Computed values

- Ir3Ru3MoTi (space group P4mm), fixed TiMoRu3Ni3 cell: mBEEF density of states within about 0.2 eV of the Fermi level 0.663 states/eV per atom